{"compound": "La8Pt5Au", "space_group": "I-4", "method": "DFT-r2SCAN", "PDOS(E_F) of lanthanum 5d orbitals per eV per atom of La": 1.21, "PDOS(E_F) of lanthanum 4f orbitals per eV per atom of La": 0.16, "PDOS(E_F) of platinum 5d orbitals per eV per atom of Pt": 0.14, "PDOS(E_F) of gold 5d orbitals per eV per atom of Au": 0.066}
{"compound": "Zr5Ta", "space_group": "Cm", "method": "DFT-r2SCAN", "ħω_p [eV]": 3.58, "root-mean-square Fermi velocity [×10⁵ m/s]": 3.39, "electrical resistivity times electron MFP [×10⁻¹⁶ Ω m²]": 13.9, "smallest intraband plasma frequency [eV]": 3.16, "Drude plasma energy (maximum over directions) [eV]": 4.14, "ρλ product along the best axis [×10⁻¹⁶ Ω m²]": 10.6}